Calculated properties

Within DFT (PBEsol), YScSbAsO8 in I-4m2 is found to have an ε∞ (isotropic average) of 4.147, a long-wavelength index of refraction (isotropic average) of 2.037 and a birefringence n∥ − n⊥ relative to the optic axis of 0.148. 2H-carborundum in P6_3mc (+1% uniaxial deformation along [11-20], cell otherwise fixed) was studied in DFT (r2SCAN), where its mean distance to the closest neighbouring atom equals 1.886 Å, its shortest bond length from Si to its first coordination sphere equals 1.886 Å and its distance from silicon to the furthest atom in its first coordination sphere equals 1.899 Å. Al4AsS3 in I4/mmm (uniaxial strain ε = +1.2% along [001]) was studied in DFT (r2SCAN) (remark: without LO-TO splitting), where its highest Γ-point phonon frequency equals 286 cm^-1. Within DFT (r2SCAN), wurtz-stannite CZSiS (uniaxial strain ε = +1.5% along [001]) (remark: without LO-TO splitting) is found to have a highest Γ-point phonon frequency of 514 cm^-1.